Calculated properties

Task: estimate the r2SCAN+SOC result for orthorhombic Cd2Zn3S2Se3 (Imm2) (remark: doubtful: it includes the strain energy of another functional's geometry).
Answer: energy of formation -0.84 eV/atom

Task: estimate the PET-OMat-S (machine-learned potential) result for Hf3Ti3Ni4Zn2 (I4/mmm).
Answer: energy of formation -0.31 eV/atom

Task: estimate the r2SCAN result for orthorhombic Cs2As3 (Fmmm).
Answer: energy of formation -0.60 eV/atom

Q: What does r2SCAN+SOC give for In2Ga5P3Sb4 (R3m)?
A: The energy of formation is -0.28 eV/atom.

Task: estimate the PET-OMat-S (machine-learned potential) result for Zn4SeTe3 (Cm).
Answer: energy of formation -0.52 eV/atom

Q: What does BEEF-vdW give for orthorhombic Sr2CuPAs (Cmc21) (remark: doubtful: it includes the strain energy of another functional's geometry)?
A: The energy of formation is -0.83 eV/atom.

Task: estimate the r2SCAN+SOC result for tetragonal Mg5La4Y (P4/mmm) (remark: doubtful: it includes the strain energy of another functional's geometry).
Answer: energy of formation -0.12 eV/atom

Q: What does HSE06 give for monoclinic InGa4AlSb6 (Cm)?
A: The energy of formation is -0.23 eV/atom.

Q: What does MS2 give for post-perovskite CaIrO3 (remark: doubtful: it includes the strain energy of another functional's geometry)?
A: The energy of formation is -1.79 eV/atom.

Task: estimate the SevenNet-0 (machine-learned potential) result for monoclinic LaCuO3 (P21/c).
Answer: energy of formation -1.96 eV/atom

Task: estimate the SG4 result for monoclinic Ti4Si5Ge3 (Cm).
Answer: energy of formation -0.67 eV/atom

Q: What does PBEsol give for HfZr2Ni4Ge2Si2 (Immm)?
A: The energy of formation is -0.88 eV/atom.

Q: What does HSE06+D3(BJ) give for rhombohedral Hf2TiTe6 (R-3) (remark: doubtful: it includes the strain energy of another functional's geometry)?
A: The energy of formation is -0.90 eV/atom.

Task: estimate the HSE06 result for orthorhombic BaSr2Ga2Si2 (Immm) (remark: doubtful: it includes the strain energy of another functional's geometry).
Answer: energy of formation -0.51 eV/atom

Task: estimate the HSE06 result for cubic BaCa3O4 (Pm-3m).
Answer: energy of formation -2.71 eV/atom

Task: estimate the r2SCAN+D3(BJ) result for a 2D sheet of monoclinic BiSb3Se4Te2 (Cm) (layer count 1).
Answer: energy of formation -0.17 eV/atom

Q: What does vdW-DF2 give for orthorhombic ZrPt6Zn5 (Cmmm) (remark: doubtful: it includes the strain energy of another functional's geometry)?
A: The energy of formation is -0.49 eV/atom.

Task: estimate the r2SCAN result for orthorhombic Zn5S3Se2 (Imm2).
Answer: energy of formation -0.92 eV/atom

Q: What does r2SCAN-L give for triclinic Rb2Ga2Se3S (P1)?
A: The energy of formation is -1.09 eV/atom.

Task: estimate the WC result for Sn6SiO8 (F-43m) (remark: doubtful: it includes the strain energy of another functional's geometry).
Answer: energy of formation -1.60 eV/atom

In the lab, SrO2 (I4/mmm) shows a formation enthalpy of -153.6 kcal/mol (298 K).
Task: estimate the SevenNet-0 (machine-learned potential) result for orthorhombic SrO2 (Pnma).
Answer: energy of formation -1.88 eV/atom

Task: estimate the HSE06 result for rhombohedral BaTl2MoWO8 (R3m).
Answer: energy of formation -2.07 eV/atom

Q: What does PBEsol give for Mg5Rh4Pd (P4/mmm)?
A: The energy of formation is -0.46 eV/atom.

Task: estimate the r2SCAN result for monoclinic Cd2Sn2PSb3 (C2).
Answer: energy of formation -0.09 eV/atom